Computed values

Compound & Space group & System & Method & Result \\
\hline
Pt3Cu & P4/mmm & (110) surface, 3.9 Å film & PET-OMAD-S (machine-learned potential) & surface energy σ 2.2 J/m² \\
CsGdS2 & P63/mmc & neutral Cs vacancy, 32-atom cell & GGA-PBEsol & computed largest energy gap near the Fermi level 1.822 eV; computed ε(lowest unoccupied) − ε(highest occupied) 0.000 eV \\
MoPt3 & Pmmm & Ni substituting for Pt (next to 4 Mo and 8 Pt), 16.7% Ni & r²SCAN & DOS within ~0.4 eV of E$_F$ 0.803 states/eV per atom \\
IrY$_4$Mg$_3$ & P4/mmm & - & r²SCAN & lattice constant a 3.595 Å; c 15.83 Å \\